First-principles data

Pt2Ag in I4/mmm, Pd substituting for Pt, 1 in 18
functional: PET-OMat-S (machine-learned potential)
substitution energy: -0.1 eV

2H-WTe2, point defect Ce_W, substituted fraction x = 1/8
functional: r2SCAN
remark: doubtful: it includes the strain energy of another functional's geometry
substitution energy: -1.0 eV

CuAg2SiS4 in #82, point defect Sb_Si, substituted fraction x = 1/4
functional: r2SCAN
substitution energy: 1.6 eV

TiAl3-type InPd3 in #139, point defect Cd_In, substituted fraction x = 1/8
functional: HSE06
substitution energy: 0.9 eV

ZnMn6GeN2 in #123, point defect Mg_Zn, substituted fraction x = 1/4
functional: r2SCAN
remark: doubtful
substitution energy: 0.3 eV

Rh4MgSr2As3 in #21, point defect Au_Rh (site 2 of 3), substituted fraction x = 1/12
functional: r2SCAN
substitution energy: 1.3 eV

perovskite YTiO3 in Pnma, Sc substituting for Y, 1 in 8
functional: PBEsol
substitution energy: 0.5 eV

La6Pd13Zn4 in Im-3m, Pt substituting for Pd (6-fold site), 1 in 26
functional: MACE-MPA-0 (machine-learned potential)
substitution energy: -0.8 eV

PtIrSi in #216, point defect Bi_Si, substituted fraction x = 1/8
functional: r2SCAN
substitution energy: 4.6 eV

GaZn2CuTe4 in #121, point defect As_Te, substituted fraction x = 1/20
functional: LDA
remark: doubtful: it includes the strain energy of another functional's geometry
substitution energy: 0.6 eV

Ca3Pt2Rh2Ge4 in C2/m, Sn substituting for Ge (3-fold site), 1 in 12
functional: MS-B86bl
remark: doubtful: it includes the strain energy of another functional's geometry
substitution energy: 0.4 eV

Ni5Ba6O15 in #155, point defect Ag_Ni (site 2 of 3), substituted fraction x = 1/5
functional: HSE06
remark: doubtful: it includes the strain energy of another functional's geometry
substitution energy: 4.7 eV

C15 Cr2Ta, point defect Ag_Ta, substituted fraction x = 1/8
functional: PET-OMat-S (machine-learned potential)
substitution energy: 2.2 eV

tetragonal TiPbO3 in #99, point defect Te_Pb, substituted fraction x = 1/8
functional: PBEsol
substitution energy: 3.4 eV

FeHf2Si2 in #12, point defect As_Si (next to 1 Fe, 7 Hf and 1 Si), substituted fraction x = 1/12
functional: r2SCAN
substitution energy: 0.0 eV

Pt5Co4 in #139, point defect Ga_Pt (next to 8 Co and 4 Pt), substituted fraction x = 1/15
functional: r2SCAN
remark: doubtful
substitution energy: -0.9 eV

GaNi2Co5 in #38, point defect Cd_Ga, substituted fraction x = 1/4
functional: PBEsol
substitution energy: 2.1 eV

Al6MoZr in #123, point defect Nb_Zr, substituted fraction x = 1/4
functional: HSE06
substitution energy: 0.1 eV

Ba2Ag2Se3 in P-1, Pb substituting for Ag (site 2 of 2), 1 in 8
functional: SCAN+rVV10
remark: doubtful: it includes the strain energy of another functional's geometry
substitution energy: 1.2 eV

Cd7ZnS5Se3 in P3m1, I substituting for Se (site 1 of 3), 1 in 9
functional: r2SCAN+D4
substitution energy: 1.3 eV

Al4CoRu3 in #123, point defect Fe_Co, substituted fraction x = 1/4
functional: HSE06
substitution energy: 1.4 eV

PdCu6 in R-3m, Ag substituting for Cu (site 3 of 3), 1 in 24
functional: PET-OMat-S (machine-learned potential)
substitution energy: 0.2 eV

InHf4MgC2 in #187, point defect Sn_In, substituted fraction x = 1/4
functional: HSE06
substitution energy: -0.3 eV

tetragonal TiZn2O4, point defect As_Zn (6-fold site), substituted fraction x = 1/8
functional: PBEsol
remark: doubtful
substitution energy: 2.6 eV